Within r2SCAN on HSE06 geometries, a Si–N defect pair (Si_In–N_O) in cubic In2O3 (charge +3, spin 1/2, on the In site with 6 O at a mean 2.19 Å, about C1 symmetry, nucleus: In with 6 O at 2.11 to 2.35 Å, 3.22 Å from the atom with the most spin) (remark: the isotropic part lacks core polarization) is found to have an indium-115 isotropic HFC constant of 50.4 MHz and a b(¹¹⁵In) (A∥ = a + 2b) of 5.34 MHz. Within PBEsol on HSE06 geometries, a vacancy of Zn in InGaZnO4 (space group P2/m) (Ga and Zn ordered in rows, charge +1, spin 1/2, about C1 symmetry, nucleus: In with 6 O at 2.15 to 2.25 Å, 3.97 Å from the atom with the most spin) (remark: the state is in doubt; the isotropic part lacks core polarization) is found to have an indium-115 isotropic HFC constant of -5.98 MHz and a b(¹¹⁵In) (A∥ = a + 2b) of 0.30 MHz.